DFT results

At the r²SCAN+rVV10 (on a learned potential's structures, which DFT didn't relax again where its forces were small, with any size correction from that potential's own relaxations) level, thorutite (Ti₂ThO₆) (ion: O, by: vacancy, directions: 1) (remark: here with no correction for the supercell's size) shows an Em(V_O) along the lowest-barrier path of 0.33 eV.